[DFT-HSE06] monoclinic In2AlGaN3P in Cm, No. 8: formation enthalpy = -0.24 eV per atom
[DFT-PBEsol] orthorhombic Mg2AsN3 in Cmc21, No. 36: formation enthalpy = -0.57 eV per atom
[r2SCAN+SOC] MgCd2ZnTe4 in R3m: formation enthalpy = -0.67 eV per atom
[DFT-PBEsol] rhombohedral KNa2As in R3m, No. 160: formation enthalpy = -0.33 eV per atom
[AM05] ZrRuAl in Cmcm: formation enthalpy = -0.59 eV per atom
[WC] WMoSi2C4 in P3m1 (remark: doubtful: it includes the strain energy of another functional's geometry): formation enthalpy = 0.17 eV per atom
[DFT-HSE06] CsRbLi4As2 in Pmm2: formation enthalpy = -0.66 eV per atom
[AM05+SOC] cubic LiMgZrAu in F-43m, No. 216: formation enthalpy = -0.39 eV per atom
[DFT-r2SCAN] YScInN3 in I4mm: formation enthalpy = -1.34 eV per atom
[DFT-PBEsol] triclinic Sr2TlInBrCl5 in P1, No. 1: formation enthalpy = -1.83 eV per atom
[OFR2] SrMgAgSn2 in I-4m2: formation enthalpy = -0.46 eV per atom
[vdW-DF-cx] orthorhombic HfNi5 in Cmmm, No. 65 (remark: doubtful: it includes the strain energy of another functional's geometry): formation enthalpy = -0.33 eV per atom
[r2SCAN+D3(BJ)] orthorhombic titanium triselenide in Cmcm, No. 63: formation enthalpy = -0.96 eV per atom
[DFT-PBEsol] orthorhombic NbVO5 in Ama2, No. 40: formation enthalpy = -2.48 eV per atom
[r2SCAN+D3(BJ)-ATM] trigonal InAlWO6 in P-31c, No. 163: formation enthalpy = -2.47 eV per atom
[DFT-PBEsol] V3NbRu2 in P4/mmm: formation enthalpy = -0.19 eV per atom
[DFT-PBEsol] rhombohedral LaCeNi2O6 in R32, No. 155: formation enthalpy = -2.26 eV per atom
[r2SCAN+D4] rhombohedral Sr3La4O9 in R32, No. 155 (remark: doubtful: it includes the strain energy of another functional's geometry): formation enthalpy = -3.35 eV per atom
[DFT (LDA)] monoclinic MgHgTe2 in Cm, No. 8: formation enthalpy = -0.46 eV per atom
[DFT-PBEsol] cubic TiAuIn in F-43m, No. 216: formation enthalpy = -0.32 eV per atom
[r2SCAN+SOC] orthorhombic Sc4P3S in Cmmm, No. 65: formation enthalpy = -1.88 eV per atom
[PET-OMat-S (machine-learned potential)] orthorhombic RuNiGaSi in Pmmm, No. 47: formation enthalpy = -0.35 eV per atom
[optB88-vdW] orthorhombic GaAlBAs3 in C2221, No. 20 (remark: doubtful: it includes the strain energy of another functional's geometry): formation enthalpy = -0.20 eV per atom
[DFT-HSE06] tetragonal Ta3Mo5 in P-4m2, No. 115 (remark: doubtful: it includes the strain energy of another functional's geometry): formation enthalpy = -0.12 eV per atom